Computed values

Calculations on the reaction C5H9O2* + H2O → tBuCOOH + OH* at a full inhibitor layer of pivalic acid (bound by tBuCOOH + OH* → C5H9O2* + H2O; 3.3 per nm²) on amorphous HfO2 with 6.7×10¹⁴ OH/cm² (supercell area of 1.19 nm²) with r²SCAN+rVV10 (remark: this method missed its lab check on layers' densities and losses; one patch of a glass that a learned potential made) yield an energy of the adsorbed products relative to the separated reactants of -0.20 eV, a reaction energy including product desorption, relative to the separated reactants of 0.86 eV and a by-product desorption energy of 1.05 eV.
Calculations on the reaction O-H* + HfCl4 → O-HfCl3* + HCl at a full inhibitor layer of 3-hexyne (bound by hexyne + H* → C6H11*; 3.1 per nm²), less one molecule per cell, on TiN(111), with a full layer of O in the places of the next N, and H on one O in three (1.62 nm² cell) with r²SCAN+rVV10 (remark: not checked against measurements; the top may be a constrained point on the way into the layer) yield an apparent barrier (transition state vs. separated reactants) of -0.11 eV, an activation energy Ea referenced to the adsorbed state of 0.46 eV and a transition-state energy difference between the inhibited and uninhibited surfaces (inhibited − uninhibited, each at its best site) of 0.98 eV.
With transition-state theory on HSE06-D3(BJ)//r²SCAN+rVV10, we obtain for the reaction Mo(MeCp)(CO)2(NO) → Mo(MeCp)(CO)(NO)* + CO (Mo(MeCp)(CO)2(NO) = dicarbonyl(methylcyclopentadienyl)(nitrosyl)molybdenum) at a full inhibitor layer of bis(dimethylamino)dimethylsilane (bound by SiMe2(NMe2)2 + H* → SiC4H12N* + C2H7N; 2.1 per nm²) on amorphous SiO2 with 4.1×10¹⁴ OH/cm² (lateral cell area 1.45 nm², under 10 Pa of gas) (remark: not checked against measurements; an unconfirmed saddle; one patch of a glass that a learned potential made; the slab has a lower form; with estimated vibrations) a log10 of the rate constant from the adsorbed state in s⁻¹ at 250 °C of -10.5.